Simulation summary

When ZrTiSe4 (P-4m2) is calculated with GGA-PBEsol, the density is 5.739 g/cm³, the mean distance to the nearest neighbour is 2.613 Å, the lattice constant a is 4.499 Å, the lattice constant c is 6.504 Å and the mean distance from the Se site to its 2 nearest neighbours is 2.613 Å.
When LaYSc2O6 (P-3m1) (biaxial ε∥ = +3%, (10-10) plane) is calculated with GGA-PBE, the volume is 15.0 Å³ per atom.